DFT results

the Pt₃AuSb₈(0001) surface (space group R3̄) (slab thickness = 3.8 Å) was studied in r2SCAN meta-GGA (remark: doubtful), where its N(E) within ~0.2 eV of E_F equals 0.436 states/eV per atom.